transition-state theory on optB88-vdW//r2SCAN+rVV10 run on clean TiN(100), reaction Y(MeCp)3 → C18H20Y* + H* (by C-H scission, on the surface's metal atoms; Y(MeCp)3 = tris(methylcyclopentadienyl)yttrium) at a full inhibitor layer of butanethiol (bound by BuSH → C4H9S* + ½ H2; 5.6 per nm²), in-plane cell area 1.78 nm², pressure of the gas 10 Pa (remark: not checked against measurements; from a constrained structure, not a true saddle; its electronic state is in doubt; the inhibitors move aside, over an unknown barrier; the reference layer relaxed to a lower form; with estimated vibrations) finished: base-10 logarithm of the unimolecular rate constant from the adsorbed state in s⁻¹ at 250 °C = -37.6
rev-vdW-DF2//r2SCAN+rVV10 run on amorphous HfO2 film surface with an areal OH density of 6.7/nm², reaction [C6H6N]* + Hf(NO3)4 → NO3* + [C6H6N]Hf(NO3)3 at a full inhibitor layer of aniline (bound by aniline + OH* → C6H6N* + H2O; 4.2 per nm²), in-plane cell area 1.19 nm² (remark: not checked against measurements; from a constrained structure, not a true saddle; one patch of a glass that a learned potential made; the true top may be higher) finished: transition-state level, with the zero of energy at the separated reactants = 1.21 eV